First-principles data

Calculations on an O atom (bonded to 1 In and 2 Ga; 2.96 Å from the defect) at interstitial H (charge -1; as a hydroxyl; nearest metals Ga at 2.4 Å, Ga at 2.8 Å, Zn at 2.8 Å, In at 2.9 Å and In at 3.1 Å) in a-In–Ga–Zn–O with cation ratio In:Ga:Zn = 2:3:1 with r2SCAN meta-GGA (remark: not checked against measurements; a learned potential made the glass; it may ionize in a larger cell; metals trap two of the electrons, and in HSE06 such forms are almost never as stable as charge +1; includes a lasting rearrangement of the glass; without the cell's charged background, about 0.2 eV higher per unit of positive charge; with the core hole its sign may differ) yield an initial-state O 1s core-level binding energy shift relative to the O average in the defect-free film of -0.20 eV and a defect-induced initial-state shift in the O 1s binding energy of the same atom of -0.06 eV.

With r2SCAN meta-GGA, we obtain for an O atom (bonded to 2 In and 2 Ga; 3.33 Å from the defect) at an O vacancy (charge +2; the missing O was bonded to 1 In and 2 Ga; nearest metals In at 2.2 Å, Ga at 2.4 Å, Ga at 2.8 Å, Ga at 2.9 Å and Zn at 3.0 Å) in a-In–Ga–Zn–O with cation ratio In:Ga:Zn = 1:3:2 (remark: not checked against measurements; a learned potential made the glass; without the cell's charged background, about 0.2 eV higher per unit of positive charge; with the core hole its sign may differ) an initial-state O 1s core-level binding energy shift relative to the O average in the defect-free film of 0.59 eV and a defect-induced initial-state shift in the O 1s binding energy of the same atom of 0.38 eV.

With r2SCAN meta-GGA, we obtain for an O atom (bonded to 2 Ga and 1 Zn; 2.90 Å from the defect) at an O vacancy holding one H (charge -1; as H on metal; the missing O was bonded to 2 Ga and 2 Zn; nearest metals Zn at 1.8 Å, Zn at 2.2 Å, Ga at 2.7 Å, Ga at 3.1 Å and Ga at 3.4 Å) in amorphous In-Ga-Zn oxide (In:Ga:Zn = 1:3:6) (remark: not checked against measurements; a learned potential made the glass; it may ionize in a larger cell; metals trap two of the electrons, and in HSE06 such forms are almost never as stable as charge +1; without the cell's charged background, about 0.2 eV higher per unit of positive charge; with the core hole its sign may differ) an initial-state O 1s core-level binding energy shift relative to the O average in the defect-free film of 0.32 eV and a defect-induced initial-state shift in the O 1s binding energy of the same atom of -0.28 eV.

With r2SCAN meta-GGA, we obtain for an O atom (bonded to 1 In and 2 Ga; 3.45 Å from the defect) at an O vacancy (charge +2; the missing O was bonded to 3 Ga; nearest metals Ga at 2.1 Å, Ga at 2.5 Å, Ga at 2.8 Å, Ga at 3.1 Å and Ga at 3.2 Å) in a-InGaO (In:Ga = 1:5) (remark: not checked against measurements; a learned potential made the glass; without the cell's charged background, about 0.2 eV higher per unit of positive charge; with the core hole its sign may differ) an initial-state O 1s core-level binding energy shift relative to the O average in the defect-free film of 0.15 eV and a defect-induced initial-state shift in the O 1s binding energy of the same atom of 0.03 eV.

Calculations on an O atom (bonded to 1 In and 3 Zn; 2.98 Å from the defect) at an O vacancy (charge +2; the missing O was bonded to 1 In and 3 Zn; nearest metals Zn at 2.1 Å, Zn at 2.1 Å, In at 2.5 Å, Zn at 2.8 Å and In at 3.3 Å) in amorphous In-Zn oxide (In:Zn = 1:3) with r2SCAN meta-GGA (remark: not checked against measurements; a learned potential made the glass; without the cell's charged background, about 0.2 eV higher per unit of positive charge; with the core hole its sign may differ) yield an initial-state O 1s core-level binding energy shift relative to the O average in the defect-free film of 0.41 eV and a defect-induced initial-state shift in the O 1s binding energy of the same atom of 0.24 eV.

With r2SCAN meta-GGA, we obtain for an O atom (of a hydroxyl; neighbours Ga at 1.91 Å (which has 5 O), Ga at 1.91 Å (6 O); H at 0.971 Å; 0.97 Å from the defect) at interstitial H (charge +1; as a hydroxyl; nearest metals Ga at 2.3 Å, Ga at 2.4 Å, Ga at 2.7 Å, Ga at 2.9 Å and Ga at 3.1 Å) in a-GaZnO (Ga:Zn = 5:1) (remark: not checked against measurements; a learned potential made the glass; without the cell's charged background, about 0.2 eV higher per unit of positive charge; with the core hole its sign may differ) an initial-state O 1s core-level binding energy shift relative to the O average in the defect-free film of 0.27 eV and a defect-induced initial-state shift in the O 1s binding energy of the same atom of 1.77 eV.

Calculations on an O atom (bonded to 3 In; 3.76 Å from the defect) at an O vacancy holding one H (charge -1; as H on metal; the missing O was bonded to 1 In and 3 Ga; nearest metals Ga at 1.7 Å, Ga at 1.9 Å, Ga at 2.2 Å, In at 2.5 Å and Ga at 3.4 Å) in a-InGaO (In:Ga = 1:2) with r2SCAN meta-GGA (remark: not checked against measurements; a learned potential made the glass; it may ionize in a larger cell; metals trap two of the electrons, and in HSE06 such forms are almost never as stable as charge +1; without the cell's charged background, about 0.2 eV higher per unit of positive charge; with the core hole its sign may differ) yield an initial-state O 1s core-level binding energy shift relative to the O average in the defect-free film of -0.69 eV and a defect-induced initial-state shift in the O 1s binding energy of the same atom of -0.15 eV.

With r2SCAN meta-GGA, we obtain for an O atom (bonded to 1 Ga and 3 Zn; 3.75 Å from the defect) at an O vacancy (charge 0; the missing O was bonded to 1 Ga and 3 Zn; nearest metals Zn at 1.4 Å, Zn at 1.8 Å, Zn at 2.1 Å, Ga at 2.2 Å and Ga at 3.5 Å) in a-GaZnO (Ga:Zn = 1:1) (remark: not checked against measurements; a learned potential made the glass; with the core hole its sign may differ) an initial-state O 1s core-level binding energy shift relative to the O average in the defect-free film of 0.23 eV and a defect-induced initial-state shift in the O 1s binding energy of the same atom of -0.12 eV.